DFT results

r2SCAN+U+rVV10 predicts that CoB4O6F2 (P-3) has an E<sub>form</sub> of -2.55 eV/atom.